DFT results

Within r²SCAN+rVV10, PrAg3Se3 [P-31m, trigonal] is found to have a shear modulus of 20 GPa and a Young's modulus of 52 GPa.
Within r²SCAN, SrCa2SnTe4 [Fmm2] is found to have a shear modulus of 22 GPa and a Young's modulus of 55 GPa.
Within r²SCAN, monoclinic Gd2SiO5 is found to have a shear modulus of 58 GPa and a Young's modulus of 152 GPa.
Within r²SCAN+rVV10, MnIn14GeTe8Se16 [Cm] is found to have a shear modulus of 12 GPa and a Young's modulus of 29 GPa.
Al16P8I13Br11 [P1, triclinic] was studied in r²SCAN, where its shear modulus equals 14 GPa and its Young's modulus equals 34 GPa.
Within r²SCAN+rVV10, Ca2LaNi5 [P-3m1, trigonal] is found to have a shear modulus of 26 GPa and a Young's modulus of 66 GPa.
Within r²SCAN+rVV10, CsMgTeBr [P-42m, tetragonal] is found to have a shear modulus of 9 GPa and a Young's modulus of 23 GPa.
VCo3Si4 [R3, rhombohedral] was studied in r²SCAN, where its shear modulus equals 109 GPa and its Young's modulus equals 276 GPa.
Within r²SCAN, CuAlSnGeN4 [I-4, tetragonal] is found to have a shear modulus of 83 GPa and a Young's modulus of 215 GPa.
Bi2Mg4O9 [Pbcn, orthorhombic] was studied in r²SCAN, where its shear modulus equals 69 GPa and its Young's modulus equals 176 GPa.
Within r²SCAN, BaY2O4 [P2/m, monoclinic] is found to have a shear modulus of 51 GPa and a Young's modulus of 130 GPa. Experimentally, BaY2O4 (orthorhombic, Pnma) has a Young's modulus of 108 GPa.
Within r²SCAN, Ba7In4HfTa4O24 [R3m, rhombohedral] is found to have a shear modulus of 92 GPa and a Young's modulus of 232 GPa.
Within r²SCAN+rVV10, LaGaTe2 [P21/m] is found to have a shear modulus of 33 GPa and a Young's modulus of 81 GPa.
Within r²SCAN, Ti12Si17As7 [Amm2, orthorhombic] is found to have a shear modulus of 107 GPa and a Young's modulus of 254 GPa.
Within r²SCAN, Y3SiTe2 [C2/m, monoclinic] is found to have a shear modulus of 41 GPa and a Young's modulus of 101 GPa.
Within r²SCAN, Fe2Ga [Pnma, orthorhombic] is found to have a shear modulus of 63 GPa and a Young's modulus of 166 GPa.
Within r²SCAN+U, Na6BaHf2Ti6O20 [R-3, rhombohedral] is found to have a shear modulus of 34 GPa and a Young's modulus of 89 GPa.
Within r²SCAN, Rh2TiGa [C2/m, monoclinic] is found to have a shear modulus of 87 GPa and a Young's modulus of 230 GPa.
RbAg7Al7MoF32 [P1, triclinic] was studied in r²SCAN, where its shear modulus equals 21 GPa and its Young's modulus equals 56 GPa.
Pt2Ag3F [P-3m1, trigonal] was studied in r²SCAN, where its shear modulus equals 43 GPa and its Young's modulus equals 118 GPa.
MnUO4 [Cmmm, orthorhombic] was studied in r²SCAN+U, where its shear modulus equals 55 GPa and its Young's modulus equals 145 GPa.
BiIn2O2F5 [Pnma] was studied in r²SCAN+rVV10, where its shear modulus equals 35 GPa and its Young's modulus equals 93 GPa.
NbO(AsO4) [P4/n, tetragonal] was studied in r²SCAN, where its shear modulus equals 54 GPa and its Young's modulus equals 124 GPa.
FrTh2As3 [P63/mmc, hexagonal] was studied in r²SCAN+rVV10, where its shear modulus equals 26 GPa and its Young's modulus equals 67 GPa.
Within r²SCAN+rVV10, HfTi2Fe6Si3 [Immm] is found to have a shear modulus of 162 GPa and a Young's modulus of 399 GPa.
Within r²SCAN+U, Ni16CrSi7O32 [Cm, monoclinic] is found to have a shear modulus of 79 GPa and a Young's modulus of 203 GPa.
YZr5N8 [I-4, tetragonal] was studied in r²SCAN, where its shear modulus equals 84 GPa and its Young's modulus equals 220 GPa.
AgMgZnAlTe4 [I-4] was studied in r²SCAN+rVV10, where its shear modulus equals 17 GPa and its Young's modulus equals 46 GPa.
Within r²SCAN, NaSrPd4Si4 [P4/mmm, tetragonal] is found to have a shear modulus of 38 GPa and a Young's modulus of 102 GPa.
NiIn3 [Pnma, orthorhombic] was studied in r²SCAN, where its shear modulus equals 31 GPa and its Young's modulus equals 82 GPa.
Ho3Cu3AlSi2 [Cmc21, orthorhombic] was studied in r²SCAN, where its shear modulus equals 61 GPa and its Young's modulus equals 152 GPa.
Within r²SCAN, Zn2Ti3O8 [P21/c, monoclinic] is found to have a shear modulus of 93 GPa and a Young's modulus of 245 GPa.